Computed values

crystal & space group & case & theory & remark & result \\
\hline
Mg2NiAu4 & I4/mmm & - & r2SCAN & - & density of states within about 0.4 eV of the Fermi level 0.297 states/eV per atom \\
BaLa5Sb6 & C2/m & - & HSE06 & - & density of states within about 0.4 eV of the Fermi level 0.451 states/eV per atom \\
OsOCl2 & Immm & - & mBEEF & - & density of states within about 0.4 eV of the Fermi level 0.194 states/eV per atom \\
Zn$_3$Al$_2$Sn$_3$N$_8$ & Pm, No. 6 & neutral native Zn interstitial ($\mathrm{Zn_{i}}$), 32 atoms/cell & r2SCAN & - & density of states within about 0.4 eV of the Fermi level 0.041 states/eV per atom \\
Sc$_3$RuPt$_2$ & P4/mmm, No. 123 & - & PBEsol & - & density of states within about 0.4 eV of the Fermi level 0.442 states/eV per atom \\
CsPd2F5 & C2/m & neutral He interstitial, 32-atom cell & N12 & doubtful: the cells may differ in a second way, such as a distortion that only some of them made, so their differences needn't come from the stated change & density of states within about 0.4 eV of the Fermi level 0.415 states/eV per atom \\
WAlO$_4$ & Cmmm, No. 65 & K-for-W substitution ($\mathrm{K_{W}}$), 1 out of 4 & r2SCAN & - & density of states within about 0.4 eV of the Fermi level 0.056 states/eV per atom \\
BiPTe & Pnma, No. 62 & - & HSE06 & - & density of states within about 0.4 eV of the Fermi level 0.109 states/eV per atom \\
YScGa & P4/nmm, No. 129 & neutral Ga-on-Sc antisite defect ($\mathrm{Ga_{Sc}}$), 24 atoms/cell & LDA & - & density of states within about 0.4 eV of the Fermi level 1.239 states/eV per atom \\
Pd$_5$SnSi & P4/mmm, No. 123 & Zn-for-Si substitution ($\mathrm{Zn_{Si}}$), 1 out of 4 & HSE12s & - & density of states within about 0.4 eV of the Fermi level 0.193 states/eV per atom \\
Fe3CoPd2Ni6 & Pm & neutral Ni-on-Pd antisite (next to 2 Co, 4 Fe, 4 Ni and 2 Pd), 24-atom cell & r2SCAN & - & density of states within about 0.4 eV of the Fermi level 0.565 states/eV per atom; spin polarisation near the Fermi level -49.99 %; net spin moment of the cell 32.99 μB; largest spin moment on one atom 3.298 μB \\
MgY$_3$Ag$_4$ & P4/mmm, No. 123 & neutral Mg vacancy defect ($\mathrm{v_{Mg}}$), 32 atoms/cell & BEEF-vdW & - & density of states within about 0.4 eV of the Fermi level 0.818 states/eV per atom \\
Hf2Ge & P-62m & Zr substituting for Hf (11-fold site), 1 in 18 & HSE06 & - & density of states within about 0.4 eV of the Fermi level 0.350 states/eV per atom \\
CaYRhPd & F-43m, No. 216 & neutral Pd-on-Ca antisite defect ($\mathrm{Pd_{Ca}}$), 32 atoms/cell & vdW-DF2 & - & density of states within about 0.4 eV of the Fermi level 0.479 states/eV per atom \\
Nb$_2$Ge & I4/mcm, No. 140 & Ti-for-Nb substitution ($\mathrm{Ti_{Nb}}$), 1 out of 16 & r2SCAN+SOC & - & density of states within about 0.4 eV of the Fermi level 0.670 states/eV per atom \\
Ru$_3$Ir & P3m1, No. 156 & Pt-for-Ir substitution ($\mathrm{Pt_{Ir}}$) (site 2 of 3), 11.1% Pt doping & r2SCAN & doubtful: the k-mesh, or the interpolation on it, may be too coarse & density of states within about 0.4 eV of the Fermi level 0.816 states/eV per atom \\
Ta$_4$AlC$_3$ MAX phase & - & La-for-Ta substitution ($\mathrm{La_{Ta}}$) (6-fold site), 12.5% La doping & PBEsol & - & density of states within about 0.4 eV of the Fermi level 0.278 states/eV per atom \\
V$_5$B$_2$P & I4/mcm, No. 140 & neutral vanadium vacancy defect ($\mathrm{Va_{V}}$) (14-fold site), 32 atoms/cell & PBEsol & - & density of states within about 0.4 eV of the Fermi level 0.510 states/eV per atom \\
Zr$_3$V$_3$C & Fd-3m, No. 227 & Ti-for-vanadium substitution ($\mathrm{Ti_{V}}$) (site 1 of 2), 1 out of 12 & BEEF-vdW & - & density of states within about 0.4 eV of the Fermi level 1.320 states/eV per atom \\
MgIrNiGa & F-43m, No. 216 & Pd-for-Ni substitution ($\mathrm{Pd_{Ni}}$), 1 out of 8 & PBEsol & - & density of states within about 0.4 eV of the Fermi level 0.391 states/eV per atom \\
TaW$_3$N$_4$ & C2, No. 5 & - & r2SCAN & - & density of states within about 0.4 eV of the Fermi level 0.338 states/eV per atom; energy of mixing from WN and TaN in the I41md structure -5.645 meV/atom \\
MoRh$_4$Pt$_4$ & I4/mmm, No. 139 & - & HSE06 & - & density of states within about 0.4 eV of the Fermi level 0.727 states/eV per atom \\
PuCl3 & P63/m & La substituting for Pu, 1 in 6 & PBEsol & doubtful & density of states within about 0.4 eV of the Fermi level 1.456 states/eV per atom; spin polarisation near the Fermi level 100 % \\
4Ha-NbSe$_2$ & - & W-for-Nb substitution ($\mathrm{W_{Nb}}$) (site 3 of 3), 1 out of 12 & GFN1-xTB (tight binding) & - & density of states within about 0.4 eV of the Fermi level 1.026 states/eV per atom \\